DFT results

Cs2KAlCl6 [Fm-3m]; HSE06 hybrid DFT; computed band gap 6.04 eV
KNO2 [Imm2]; DFT (PBEsol); computed minimum direct band gap 2.616 eV
As3 B2 In3 P2 [R3m]; DFT (PBEsol); single-crystal elastic constant C44 31.11 GPa; polycrystalline Poisson's ratio ν (Hill average) 0.308; empirical Vickers hardness estimate 4.862 GPa; longitudinal sound velocity vl (polycrystalline) 4.740 km/s; shear sound speed (polycrystalline) 2.498 km/s; Debye characteristic temperature from elastic data 301.4 K
Ga1 Ge1 In1 Se3 [Fmm2]; WC; near-Fermi-level density of states (DOS, window half-width ≈ 0.4 eV) 0.314 states/eV per atom
Ir1 Ni1 Zn1 Zr1 [F-43m], constrained to the MgZrIrNi lattice; DFT (PBEsol) (remark: doubtful); maximum spin magnetic moment on a single atom 0.000 μ_B
Ru2CuZn [P4mm]; HSE06 hybrid DFT; lowest ω_opt(Γ) (< 0 if imaginary) 130.0 cm-1
Rh2 Ta1 W5 [P-4m2]; HSE03+SOC; computed band gap 0.00 eV
Be4 O3 S1 [P-43m]; HSE06 hybrid DFT; electron effective mass 0.44 m₀
SrB2SiS6 [P1]; r2SCAN meta-GGA (remark: doubtful); directionally averaged hole effective mass (harmonic mean) 1.631 m₀
Mo1 Si2 Ti3 [P-3m1]; r2SCAN meta-GGA; average volume per atom 14.8 Å3/atom
Hf1 Ir6 Sc4 Ti1 [C2/m]; HSE06 hybrid DFT; average volume per atom 16.4 Å3/atom
Ge2 Mg1 O6 Ru1 [C2/m]; DFT (PBEsol); near-Fermi-level density of states (DOS, window half-width ≈ 0.2 eV) 0.189 states/eV per atom; Hill-averaged shear modulus GH 57.94 GPa; Hill-averaged Young's modulus 146.8 GPa; polycrystalline Poisson's ratio ν (Hill average) 0.267; longitudinal sound velocity vl (polycrystalline) 5.712 km/s; shear sound speed (polycrystalline) 3.222 km/s